DFT results

| Formula | Space group | Case | Functional | Remark | Result |
|---|---|---|---|---|---|
| α-Al2O3 | - | Te incorporated on the O sublattice, total spin moment of 1 μB in the +3 charge state and 0 μB in the +2 charge state, with a metastable structure in the +3 charge state | HISS | one charge is never the lowest (negative U); such values missed their lab check | vertical emission energy for radiative electron capture at charge state +3 5.28 eV; E_opt (vertical), electron photoionization to the conduction band from charge +2 8.16 eV; vertical optical emission energy, defect to valence band, charge +2 before capture 1.29 eV; vertical photoionization energy for hole emission from charge state +3 4.17 eV |
| fluorinated monoclinic HfO2(-111), with 18.3 F per nm² | - | top Hf atom (originally bonded to 6 F; already out on the surface, 6.3 Å from its lattice site) carrying 4 hfac (the surface has 4 F fewer), in a rebuilt form of the surface, 1.31 nm² cell | r2SCAN+rVV10 | crowded by its periodic images; the surface has many rebuilt forms, and lower ones may exist; the surface is metastable, as it has a lower form | Bader net atomic charge (NAC) of Hf 2.85 e; sum of the Bader charges of the ligands -2.78 e; Δz of the Hf atom (positive outward) 1.01 Å; shortest bond distance from the Hf atom to the surface 2.10 Å; number of bonds anchoring the hafnium atom to the surface that remain 1 |
| Mg_2 on clean Si(100)-p(2×2) with buckled dimers | - | most favorable adsorption geometry found, cluster unreacted with the surface | HSE06+D3(BJ)//r2SCAN+rVV10 | the same calculation in r2SCAN+rVV10 missed its lab check | Eb = (E_slab + n E_atom − E_cluster/slab)/n 1.96 eV |
| vapor-phase oxidative addition (OA) step IrH(PF3)3 + Si2H6 → IrH(SiH3)2(PF3)3 | - | - | transition-state theory with Eckart tunneling on ωB97M-V//ωB97X-D3(BJ) | this method missed its lab check on rates; overstated, as the saddle lies below the reactants; may be far slower at low pressure | common logarithm of the high-pressure limiting rate coefficient in cm³ molecule⁻¹ s⁻¹ at 100 °C -14.8; common logarithm of the high-pressure limiting rate coefficient in cm³ molecule⁻¹ s⁻¹ at 200 °C -14.9; common logarithm of the high-pressure limiting rate coefficient in cm³ molecule⁻¹ s⁻¹ at 300 °C -15.0; common logarithm of the high-pressure limiting rate coefficient in cm³ molecule⁻¹ s⁻¹ at 400 °C -15.0 |
| bare (0001)-oriented cobalt surface | - | adsorbed product of the step AlMe3 → AlMe2* + Me*, coverage 1.19 × 10¹⁴ cm⁻² | r2SCAN on r2SCAN+rVV10 geometries | the product may have lower forms | work function of the adsorbate-covered surface 4.51 eV |
| polar orthorhombic (Pca21) HfO2 with S on 1.56% of the anion sites | - | fully relaxed Hf32O63S supercell | LDA | not checked against measurements | BH 233 GPa; Hill shear modulus, GH 116 GPa |
| atomic H adsorbed on Al-terminated θ-CuAl2(001) precovered with 2.2 dmap per nm² | - | 1.83 nm² cell, dmap: 1-dimethylamino-2-propoxide | RPBE//rev-vdW-DF2 | the same calculation in rev-vdW-DF2 missed its lab check on clean surfaces; the surface itself rearranges | ΔEf (vs. H2(g)) -0.19 eV |
| Ru(0001), with a quarter layer of O in hcp hollows (2×2) | - | band of the rock of CH3 bonded to Ru (the lower in wavenumber of 2 such; one mode per cell) at the reacting site after the step InMe3 → InMe2* + Me*, supercell cross-section 1.0 nm² | rev-vdW-DF2 | such values missed their lab check in r2SCAN+rVV10; the product may have lower forms | harmonic vibrational wavenumber ν̃ 612 cm-1 |
| zircon-type ZrSiO4 | - | Pt interstitial defect, using elemental reference phases for the atomic chemical potentials | HSE06 | a lower state may be missing; a hybrid suits this metal reservoir poorly; not checked against measurements | defect formation enthalpy with the Fermi energy at midgap 6.15 eV; thermodynamically stable charge state at EF = E_VBM + Eg/2 0.00 e; energy of formation for net charge +4 with the electron chemical potential at the VBM -2.88 eV; energy of formation for net charge +3 with the electron chemical potential at the VBM -1.44 eV; energy of formation for net charge +2 with the electron chemical potential at the VBM 0.12 eV; energy of formation for net charge +1 with the electron chemical potential at the VBM 3.13 eV |
| a single Os adatom on bare AlN(10-10) | - | - | HSE06//r2SCAN+rVV10 | the same calculation in r2SCAN+rVV10 missed its lab check on barriers; assumes that the spin changes freely along the path; functionals disagree on its spin | activation energy for adatom hopping along the easiest direction 0.375 eV; Ea for hopping along the second-fastest diffusion direction 1.389 eV |
| amorphous 2:3:1 indium-gallium-zinc oxide | - | O atom (bonded to 1 In, 2 Ga and 1 Zn; 3.79 Å from the defect) at interstitial H (charge -1; as H on metal; nearest metals In at 1.7 Å, In at 3.0 Å, Ga at 3.1 Å, Ga at 3.3 Å and Ga at 3.6 Å) | r²SCAN | such values missed their lab check; a learned potential made the glass; usually not the lowest form at this charge | ¹⁷O quadrupole coupling C_Q (eQV_zz/h) 2.86 MHz; EFG tensor asymmetry 0.21 |
| C | Fd-3m | B on C's site next to O on C's site, in its lowest form at each charge | HSE06 | - | ΔEf (q = 0) at a hydrostatic volume change ΔV/V0 = -1.5% 166 meV; ΔEf (q = 0) at a hydrostatic volume change ΔV/V0 = +1.5% -165 meV; formation energy relative to the unstrained crystal at -2% biaxial strain in the (001) plane, most stable orientation, defect charge 0 299 meV; formation energy relative to the unstrained crystal at +2% biaxial strain in the (001) plane, most stable orientation, defect charge 0 -444 meV; strain-induced shift in formation energy for the lowest-energy defect orientation, uniaxial stress along [110], -1% strain, q = 0 16 meV; strain-induced shift in formation energy for the lowest-energy defect orientation, uniaxial stress along [110], +1% strain, q = 0 -194 meV |
| cubic Al2Pt | No. 225 | Ni incorporated on the Al sublattice | RPBE on r2SCAN geometries | not checked against measurements | Ni impurity formation energy, referenced to bulk Ni and bulk Al 1.28 eV |
| out-diffusion of boron at the (110) face of rhodium | - | θ_B = 1.6 nm⁻², IS: lowest subsurface minimum at depth ≤ 2.15 Å, FS: lowest on-surface minimum | BEEF-vdW + harmonic transition-state theory on rescaled rev-vdW-DF2 geometries and vibrations | not checked against measurements; a host atom moved far off its site | log10 of the rate coefficient in 1/s at 200 °C 10.4; log10 of the rate coefficient in 1/s at 300 °C 10.8; log10 of the rate coefficient in 1/s at 400 °C 11.1 |
| cubic BN | No. 216 | antisite B on the N sublattice, charge +1, spin 1/2, about Cs symmetry, nucleus: B with 3 B at 1.60 to 1.73 Å, part of the defect and with the most spin | HSE06 | the ground state is unsure; in a test radical the isotropic part was over 25% off the all-electron value | smallest-magnitude principal value of the ¹¹B hyperfine tensor -33.7 MHz; intermediate-magnitude principal value of the ¹¹B hyperfine tensor -35.6 MHz; largest-magnitude principal value of the ¹¹B hyperfine tensor 76.6 MHz; part of the ¹¹B hyperfine constant a_iso due to core-electron spin polarization -47.2 MHz |
| near-interface N_Si in the SiO2/Si(001) system | - | site with 4 bonded Si neighbours, 8.9 Å into Si from interface 1 | HSE06 | one site in one model | net spin moment, q = -1 0.00 Bohr magnetons; d_min of the N atom (bond to Si, q = -1) 1.807 Å; IAO charge of the N atom, charge state -1 -1.00 e |
| 3C-SiC (F-43m) with Tl on 3.12% of the C sites (1.5×10²¹ cm⁻³) | - | periodic array of neutral dopants, at the undoped r2SCAN lattice, no spin-orbit coupling | TASK on r2SCAN geometries | not checked against measurements | unfolded valence-band group velocity relative to the undoped host at the one-hole-per-dopant Fermi level 0.93; spectral weight kept by the valence band after unfolding, at the nominal EF for one hole per dopant 68 %; Tl site projection of the valence band at the Fermi level of one hole per dopant 0.9 %; fraction of undoped valence-band states on the atom that the dopant replaces, at EF for one hole per dopant 2.3 % |
| amorphous In-Zn oxide (In:Zn = 2:1) | - | O atom (bonded to 3 In at 2.00 to 2.11 Å), defect-free, quenched sample 7 | HSE06 on r2SCAN geometries | such values missed their lab check; a learned potential made the glass | ¹⁷O quadrupole coupling C_Q (eQV_zz/h) 4.91 MHz |
| α-cristobalite SiO2(101) surface with 4.9 single silanol groups per nm² | - | band of the umbrella of CH3 bonded to C (mixed with the wag of CH2 bonded to C and O; 3 modes per cell) at the reacting site after the step O-H* + Hf(OEt)4 → O-Hf(OEt)3* + EtOH, supercell cross-section 1.6 nm² | r2SCAN+rVV10 | such values missed their lab check in r2SCAN+rVV10; the product may have lower forms | intensity-weighted mean harmonic frequency 1377 cm-1; harmonic vibrational frequency upon H-to-D isotopic substitution 1065 cm-1 |
| bare Ir(111) facet | - | reaction F* + SiMe3* → SiMe3F (ligand's removal by a reducing agent's fragment; following SiMe3F → SiMe3* + F*; the grafted Si is bonded to one Ir of the surface), periodic surface cell, 1.02 nm² | r2SCAN+rVV10 | not checked against measurements; other bonds change too | energy change of reaction, final state = separated products -0.09 eV; ΔEr to the adsorbed product state, prior to desorption -0.70 eV; E_des of the gaseous product 0.61 eV |
| clean m-HfO2(-111) | - | N atom (in C2H6N; bonded to 2 C, and to Hf of the surface) of the adsorbed product of the step SiH(NMe2)3 → SiH(NMe2)2* + NMe2*, coverage 0.76 × 10¹⁴ cm⁻² | HSE06 ΔSCF on r2SCAN+rVV10 geometries | not checked against measurements; the product may have lower forms | N 1s binding energy shift with respect to N bound to 2 C and one Si in gaseous tris(dimethylamino)silane -1.58 eV |
| antipolar o-ZrO2 (210) film (Pbca, freestanding, 8 cation layers thick) | - | Miller indices referred to a 10.1 × 5.3 × 5.1 Å cell, 3 H2O adsorbed per 74 Å² surface cell on each side | one-shot HSE06 on r2SCAN+rVV10 orbitals and geometries | not checked against measurements; sensitive to the arrangement of H; the k-mesh can miss a band edge | IP (average of both sides) 7.06 eV; EA (average of both surfaces) 1.73 eV; calculated Eg (counting any surface states) 5.33 eV |
| GaInAs2 | - | As knock-on, CuAu-type ordered zinc blende, 2 Ga + 2 In nearest neighbours, 144-atom supercell, 0 K, PKA ≈3° from [111] and 70° from the nearest bond, impact parameter 2.2 Å to the As atom 3.3 Å ahead along the path, single trajectory at E_PKA = 9.95 eV | r2SCAN molecular dynamics | - | residual As vacancy count 1; residual Ga vacancy count 0.00; residual In vacancy count 0.00; residual misplaced atom count (interstitial, shifted or anti-site) 2; number of atoms relocated to another lattice site of their own species 0.00; distance between the initial and final positions of the primary knock-on atom (PKA) 4.2 Å |
| amorphous 5:1:3 indium-gallium-zinc oxide | - | O atom (bonded to 3 In and 1 Zn; to 2 In and 1 Zn without the defect; 3.93 Å from the defect) at interstitial H (charge +1; as a hydroxyl; nearest metals Ga at 2.3 Å, In at 2.5 Å, Ga at 2.8 Å, In at 2.9 Å and Zn at 3.0 Å) | HSE06 on r2SCAN geometries | such values missed their lab check; a learned potential made the glass; includes a lasting rearrangement of the glass | ¹⁷O quadrupole coupling C_Q (eQV_zz/h) -2.70 MHz |